Simulation summary

rev-vdW-DF2 predicts that solid Zn(C14H24N)(C5Me5) (C14H24N has SMILES Cc1c(C)c(C)[c-](CCCN(C)C)c1C) (molecular crystal, space group P21/c, 4 formula units per primitive cell) (remark: this method missed its lab check on differences between like compounds; this functional's sublimation energies depend on the pseudopotentials) has a sublimation energy at 0 K without ZPE of 142.2 kJ/mol, an enthalpy of sublimation at 298 K, estimated as the static sublimation energy minus 2RT of 137.2 kJ/mol, a negative of the intermolecular contribution to the lattice energy (−U$_{inter}$) of 149.8 kJ/mol and a ΔE$_{relax}$ (isolated molecule, crystal geometry → optimized geometry) of -7.6 kJ/mol.